Calculated properties

dissociative electron ionisation of an isolated GaFBr₂ molecule giving neutral GaBr₂, F⁺ and 2 outgoing electrons by ωB97M-V//ωB97X-D3(BJ) (remark: not checked against measurements) → thermochemical threshold energy at 0 K 22.51 eV
P21/c Hf₀.₅Zr₀.₅O₂ with 6.25% of the cations replaced by Ba and 12.5% by Ta, stress-free, one quasi-random Hf13Zr13Ta4Ba2O64 cell by PBEsol (remark: not checked against measurements) → shortest edge of the pseudocubic cell 5.165 Å, middle edge of the pseudocubic cell 5.205 Å, longest edge of the pseudocubic cell 5.314 Å
amorphous In-Ga-Zn-O (In:Ga:Zn = 1:1:2), O atom (bonded to 2 In and 2 Zn; 2.39 Å from the defect) at an O vacancy holding one H (charge -1; as H on metal; the missing O was bonded to 1 In and 2 Zn; nearest metals Zn at 1.6 Å, Zn at 1.9 Å, In at 2.0 Å, Zn at 3.0 Å and Zn at 3.1 Å) by r2SCAN (remark: not checked against measurements; a learned potential made the glass; it may ionize in a larger cell; metals trap two of the electrons, and in HSE06 such forms are almost never as stable as charge +1; without the cell's charged background, about 0.2 eV higher per unit of positive charge; with the core hole its sign may differ) → initial-state O 1s binding-energy shift (relative to its element's mean in the defect-free film) -0.14 eV, initial-state O 1s binding-energy shift (relative to the same atom without the defect) -0.15 eV
single-electron reduction of the [Fe(CN)₂(H₂O)₄]⁺ cation to its neutral form in water, ligand, in any protonation state: cyanide by ωB97M-V/SMD//B3LYP-D4 with no outer waters and a literature proton hydration energy (remark: this method missed its lab check; the method's mean absolute error on like measurements is 0.49 V) → standard reduction potential vs SHE 1.50 V
cod adsorbed on Si-terminated IrSi(011) (axes b < a < c), cod: 1,5-cyclooctadiene by detailed balance with unit sticking on r²SCAN+rVV10//rev-vdW-DF2 (remark: the same calculation in rev-vdW-DF2 missed its lab check on binding energies) → log10 of the desorption rate constant in s⁻¹ (200 °C) -4.9, log10 of the desorption rate constant in s⁻¹ (300 °C) -0.6, log10 of the desorption rate constant in s⁻¹ (400 °C) 2.4
SiH(NMe2)3 adsorbed on a free sheet of graphene, coverage 0.77 per nm², intact by r²SCAN+rVV10 → net Bader charge on the adsorbate 0.00 e, work function change on adsorption 0.14 eV
(2×1) phase of H-covered Si(001), band of the bend of SiH bonded to three Si (2 modes per cell) at the reacting site before the step BH3(g) + H* → BH2* + H2(g) (at a surface Ge atom next to Si), 2.4 nm² cell by rev-vdW-DF2 → harmonic wavenumber (intensity-weighted mean) 592 cm-1
reaction Co(iPr-dad)2(g) → Co(s) + 10/3 CH3CHCH2(g) + 4 HCN(g) + 2 CH4(g), iPr-dad: 1,4-diisopropyl-1,4-diazabutadiene by ωB97M(2) with measured sublimation enthalpies (remark: the same calculation in ωB97M-V missed its lab check) → reaction enthalpy at 298 K 4.86 eV
bare Mo(110) versus hydroxylated monoclinic ZrO2(-111), with 4.5 bridging OH per nm², initial uptake of MoCl5 after the inhibitor pyridine (100 Pa; a layer with a one-molecule gap in each cell wherever it stays), precursor at 10 Pa by transition-state theory on rev-vdW-DF2//r²SCAN+rVV10 (no better than guessing on published processes) (remark: this method missed its lab check on sticking probabilities; first steps on ideal surfaces, not a film's selectivity; the limits are for a further step that takes 1 s or no time; this approach missed its lab check on selectivity; uptake on Mo(110) may be too high; uptake on ZrO2 may be too high) → lower limit of log10 of the uptake rate on Mo(110) over that on ZrO2 (550 °C) -3.0, upper limit of log10 of the uptake rate on Mo(110) over that on ZrO2 (550 °C) 0.0
single Rh atom on free-standing graphene with a divacancy co-doped by N and O alternating over its 4 rim sites by rev-vdW-DF2 on r²SCAN+rVV10 geometries (remark: the same calculation in r2SCAN+rVV10 missed its lab check) → binding energy (at its deepest site, against the free atom, positive if bound) 4.23 eV, energy relative to the free atom (at the transition state for passing through) -2.66 eV, energy relative to an adatom on the pristine sheet (at its deepest site) -2.46 eV, energy relative to an adatom on the pristine sheet (at the transition state for passing through) -0.89 eV
alpha-quartz GeO2 (space group P3121), N on O's site, in its lowest form at each charge by DD-r²SCAN (remark: the supercell may bias an open shell's anisotropy; not checked against measurements) → slope of the formation energy with tensile biaxial strain in the (001) plane (charge 0) -8 meV/%, slope of the formation energy with tensile strain under uniaxial stress along [100] (charge 0, minimum over orientations) -17 meV/%, slope of the formation energy with tensile strain under uniaxial stress along [100] (charge 0, maximum over orientations) 5 meV/%
5-fold site of α-AlF₃(011̄2), reaction Al(NMe3)* + NMe3(g) → Al(NMe3)2* at a top Al atom (originally bonded to 5 F), 1.92 nm² cell by HSE06-D3(BJ)//r²SCAN+rVV10 (remark: not checked against measurements; a state may be metastable) → reaction energy of the ligand's uptake 1.22 eV
Cu(hfac)2 adsorbed on Al-terminated θ-CuAl2(001) precovered with 15.9 Al per nm², 1.83 nm² cell, hfac: hexafluoroacetylacetonate by optB88-vdW//rev-vdW-DF2 (remark: the same calculation in rev-vdW-DF2 missed its lab check on clean surfaces; it may split as it lands) → adsorption energy (negative if bound) -5.00 eV
adlayer of tmm on Ru(10-15), 1.35 nm² cell, tmm: trimethylenemethane by r²SCAN+rVV10//rev-vdW-DF2 (remark: lies above a mixture of thinner and denser layers in rev-vdW-DF2; may be too high, as it was run without spin) → mean formation energy per adsorbate (2.2 per nm², against CH4(g) and H2(g)) 2.36 eV
gas-phase reaction SnHI3 → SnHI2 + I by a collision-limit estimate on CCSD(T)//PBE0-D3(BJ) (remark: not checked against measurements) → log10 of an upper bound on the high-pressure rate constant in s⁻¹ (200 °C) -9.3, log10 of an upper bound on the high-pressure rate constant in s⁻¹ (300 °C) -4.6, log10 of an upper bound on the high-pressure rate constant in s⁻¹ (400 °C) -1.3
SiH3(NMe2) adsorbed on dried amorphous SiO2, with strained, exposed Si and 1.4 free OH per nm², coverage 0.69 per nm², intact by r²SCAN+rVV10 (remark: one small patch, and a learned potential made the glass; the surface is metastable, as it has a lower form; at best metastable, as a reacted form is lower in r2SCAN+rVV10) → shortest bond from adsorbate N to surface Si 1.90 Å, largest change in Si-N bond length on adsorption 0.121 Å, largest change in C-N bond length on adsorption 0.051 Å, largest change in Si-H bond length on adsorption -0.014 Å
gas-phase dissociative ionization e⁻ + SnH(OMe)2 → SnH(OMe) + OCH3⁺ (rearranged) + 2 e⁻ by CCSD(T)//ωB97X-D3(BJ) (remark: not checked against measurements) → thermochemical threshold energy at 0 K 8.94 eV
hydroxylated m-ZrO₂(1̄11), bridging OH coverage 4.5 nm⁻², MoCl5 adsorbed on a full inhibitor layer of trimethoxy(propyl)silane (bound by Si(nPr)(OMe)3 + H* → SiC5H13O2* + CH4O; 2.3 per nm²), 1.33 nm² cell by r²SCAN+rVV10 (remark: not checked against measurements; includes a rearrangement of the surface) → molecular adsorption energy (negative if bound) -0.48 eV
dissociative attachment process e + Ge(GeH₃)Cl₃ → Cl⁻ + Ge(GeH₃)Cl₂ in the gas phase by PBE0-D3(BJ)//ωB97X-D3(BJ) (remark: not checked against measurements) → thermochemical threshold energy at 0 K 0.28 eV
initially bare Cu(111), after adsorbing 1.5 Br per nm², removal of one surface atom as Cu(g), 0.66 nm² cell by r²SCAN+rVV10 (remark: not checked against measurements; an upper bound) → removal energy (at the easiest site found, with any ligands taken from the surface) 4.84 eV
gas-phase reaction InH2(NHMe) → InH3 + HN=CH2 by transition-state theory on r²SCAN-D4//PBE0-D3(BJ) (remark: not checked against measurements; the saddle lies below the separated products) → log10 of the high-pressure rate constant in s⁻¹ (200 °C) -1.6, log10 of the high-pressure rate constant in s⁻¹ (300 °C) 1.0, log10 of the high-pressure rate constant in s⁻¹ (400 °C) 2.8
In–Hf pair (neutral atoms, isolated), lowest electronic state found, classical scattering by the repulsive part of the potential, by centre-of-mass energy by scalar-relativistic ωB97M-V (remark: not checked against measurements) → momentum-transfer cross section (at 100 eV) 5.46 Å², momentum-transfer cross section (at 300 eV) 3.48 Å², momentum-transfer cross section (at 1000 eV) 2.01 Å², momentum-transfer cross section (at 3000 eV) 1.13 Å²
H-terminated Si₀.₅Ge₀.₅(100)-(2×1) (one H per dimer atom), reaction Ge2H6 → GeH2(GeH3)* + H* (opening one of the surface's Si-Ge bonds), 1.22 nm² cell by rev-vdW-DF2//r²SCAN+rVV10 (remark: r2SCAN+rVV10 missed its lab check on barriers; one random arrangement of the alloy) → activation barrier (from the adsorbed state) 1.82 eV, transition-state energy (relative to the separated reactants) 1.48 eV
bare (110)-oriented molybdenum surface, C atom (bonded to 3 H and C; one of 2 alike) of intact adsorbed Ru(EtCp)2, coverage 0.89 per nm² by r²SCAN+rVV10 (remark: partly dissociated, with a bond stretched by over 18%) → shortest bond length C-H 1.09 Å, longest bond length C-H 1.11 Å, bond length C-C 1.52 Å, height above the adsorbate-free surface's top heavy atom 3.0 Å